compound, system, method, remark, ¹⁷O quadrupolar coupling constant C_Q [MHz], η (EFG)
amorphous InGaZnO4 (a-InGaZnO4), "O atom (bonded to 1 In, 2 Ga and 1 Zn; 3.66 Å from the defect) at interstitial H (charge -1; as H on metal; nearest metals Zn at 1.6 Å, Ga at 1.7 Å, Zn at 3.0 Å, Zn at 3.2 Å and Ga at 3.3 Å)", r2SCAN, such values missed their lab check; a learned potential made the glass; usually not the lowest form at this charge, -3.16, 0.52